Computed values

Calculations on IrBi2O7 (space group C2/m, no. 12) with r2SCAN+rVV10 yield a magnetic moment of 0.00 μB per atom. With DFT-r2SCAN, we obtain for CaBa2Se (space group P4/nmm, no. 129) a magnetic moment of 0.04 μB per atom. Calculations on ZnOs3Ta2Zr2 (space group R-3m, no. 166) with DFT-r2SCAN yield a magnetic moment of 0.00 μB per atom. Calculations on zinc-blende CdO with r2SCAN+rVV10 yield a magnetic moment of 0.00 μB per atom. With DFT-r2SCAN, we obtain for Ca3Zr4As3 (space group P4/nbm) (remark: the magnetic order is undecided) a magnetic moment of 0.04 μB per atom. With DFT-r2SCAN, we obtain for GaAgS2 (space group P4_2/mbc, no. 135) a magnetic moment of 0.00 μB per atom. Calculations on SiP2N4S (space group Cc, no. 9) with r2SCAN+rVV10 yield a magnetic moment of 0.00 μB per atom. With DFT-r2SCAN, we obtain for FeMn2B2 (space group P4/mbm, no. 127) a magnetic moment of 1.31 μB per atom. With r2SCAN+U, we obtain for MoMg2O4 (space group Fd-3m, no. 227) a magnetic moment of 0.00 μB per atom. With DFT-r2SCAN, we obtain for Co4Fe3 (space group I4/mmm, no. 139) a magnetic moment of 2.28 μB per atom. Calculations on Zn5Ta3Ba (space group Pmma, no. 51) with DFT-r2SCAN (remark: the magnetic order is undecided) yield a magnetic moment of 0.01 μB per atom. With r2SCAN+rVV10, we obtain for IrBiO3 (space group R-3, no. 148) a magnetic moment of 0.00 μB per atom. With DFT-r2SCAN, we obtain for MgSiO3 (space group Fmmm) a magnetic moment of 0.00 μB per atom. With DFT-r2SCAN, we obtain for GaYO2 (space group P2_1/m, no. 11) a magnetic moment of 0.00 μB per atom. With DFT-r2SCAN, we obtain for chalcopyrite MgGeAs2 a magnetic moment of 0.00 μB per atom. Calculations on Ag(HF)(NO3) (space group P212121) with DFT-r2SCAN yield a magnetic moment of 0.00 μB per atom. With DFT-r2SCAN, we obtain for Os2IrO6 (space group P4_2/mnm, no. 136) (remark: the magnetic order is undecided) a magnetic moment of 0.00 μB per atom. With DFT-r2SCAN, we obtain for BaAuInO4 (space group P21/m) a magnetic moment of 0.00 μB per atom. Calculations on BiRhCo (space group P4/nmm, no. 129) with r2SCAN+rVV10 yield a magnetic moment of 0.77 μB per atom. With r2SCAN+rVV10, we obtain for MoTaRhO7 (space group P2_12_12, no. 18) a magnetic moment of 0.00 μB per atom. Calculations on CuAgY2O4 (space group Pmm2, no. 25) with DFT-r2SCAN yield a magnetic moment of 0.00 μB per atom. Calculations on In2SrBaSe5 (space group Pca2_1, no. 29) with DFT-r2SCAN yield a magnetic moment of 0.00 μB per atom. With DFT-r2SCAN, we obtain for GaPt2Co5 (space group Amm2, no. 38) a magnetic moment of 1.22 μB per atom. With DFT-r2SCAN, we obtain for IrCo19Y4 (space group Amm2, no. 38) a magnetic moment of 1.31 μB per atom.